Computed values

orthorhombic NiPt₆Al (space group Fmmm) by r²SCAN -> Ni 3d electron count per atom (filled states) 8.7, occupied Ni 3d band centre relative to EF -2.03 eV, Pt 5d electron count per atom (filled states) 9.0, occupied Pt 5d band centre relative to EF -3.45 eV, Al 3p electron count per atom (filled states) 2.3, occupied Al 3p band centre relative to EF -4.77 eV
monoclinic Cs₂InTiI₆ (space group C2/m) by r2SCAN+U+rVV10 -> Cs 5p electron count per atom (filled states) 6.0, barycentre of the filled part of the Cs 5p band referenced to the valence band edge Ev -8.23 eV, In 5s electron count per atom (filled states) 1.9, barycentre of the filled part of the In 5s band referenced to the valence band edge Ev -2.84 eV, In 5p electron count per atom (filled states) 1.1, Ti 3d electron count per atom (filled states) 2.5
rhombohedral Ba₂La₂MgTi₃O₁₂ (space group R3̄m) by r²SCAN -> Ba 5p electron count per atom (filled states) 5.9, barycentre of the filled part of the Ba 5p band referenced to the valence band edge Ev -10.19 eV, La 5d electron count per atom (filled states) 1.1, barycentre of the filled part of the La 5d band referenced to the valence band edge Ev -2.55 eV, La 4f electron count per atom (filled states) 0.2, barycentre of the filled part of the La 4f band referenced to the valence band edge Ev -1.52 eV
monoclinic Rb₃CeBr₆ (space group P2₁/c) by r2SCAN+U -> Rb 4p electron count per atom (filled states) 6.0, barycentre of the filled part of the Rb 4p band referenced to the valence band edge Ev -10.43 eV, Ce 5d electron count per atom (filled states) 1.6, Ce 4f electron count per atom (filled states) 1.2, barycentre of the filled part of the Ce 4f band referenced to the valence band edge Ev -0.18 eV, Br 4p electron count per atom (filled states) 5.6
monoclinic C₆H₁₀ClNO (space group C2/c) by r2SCAN+rVV10 -> C 2p electron count per atom (filled states) 2.9, barycentre of the filled part of the C 2p band referenced to the valence band edge Ev -4.59 eV, H 1s electron count per atom (filled states) 0.7, barycentre of the filled part of the H 1s band referenced to the valence band edge Ev -4.75 eV, O 2p electron count per atom (filled states) 4.7, barycentre of the filled part of the O 2p band referenced to the valence band edge Ev -2.58 eV
monoclinic Rb₂PaOs₃O₁₂ (space group C2) by r²SCAN -> Os 5d electron count per atom (filled states) 5.1, occupied Os 5d band centre relative to EF -5.10 eV, O 2p electron count per atom (filled states) 4.8, occupied O 2p band centre relative to EF -4.06 eV
monoclinic Cs(NH₃)₂Te (space group C2/c) by r2SCAN+rVV10 -> Cs 5p electron count per atom (filled states) 6.0, occupied Cs 5p band centre relative to EF -9.98 eV, N 2p electron count per atom (filled states) 4.4, occupied N 2p band centre relative to EF -7.12 eV, H 1s electron count per atom (filled states) 0.5, occupied H 1s band centre relative to EF -8.91 eV
hexagonal KAgTe (space group P6₃/mmc) by r2SCAN+rVV10 -> K 3p electron count per atom (filled states) 6.0, barycentre of the filled part of the K 3p band referenced to the valence band edge Ev -14.28 eV, Ag 4d electron count per atom (filled states) 9.9, barycentre of the filled part of the Ag 4d band referenced to the valence band edge Ev -4.32 eV, Te 5s electron count per atom (filled states) 1.8, barycentre of the filled part of the Te 5s band referenced to the valence band edge Ev -10.98 eV